We ran vdW-DF-cx on a neutral rubidium vacancy (8-fold site) in Rb<sub>3</sub>PtH<sub>5</sub> [P4/mbm, No. 127] (36-atom cell, from the pure elements) (remark: doubtful: it includes the strain energy of another functional's geometry) and found that its energy of formation is 3.53 eV.

We ran r²SCAN on the (110) surface plane of Sc<sub>4</sub>CoCu<sub>3</sub> [P4/mmm, No. 123] (6.7 Å film) (remark: doubtful) and found that its specific surface energy is 1.53 J m⁻².

When Ba2TiSnO6 [Amm2] is calculated with r²SCAN, the length of lattice vector a is 8.070 Å, the lattice constant b is 5.795 Å and the unit-cell parameter c is 5.821 Å.

When ordered SrTe<sub>0.2</sub>Se<sub>0.8</sub> [I4/mmm, No. 139] is calculated with r2SCANh, the calculated energy gap is 2.88 eV.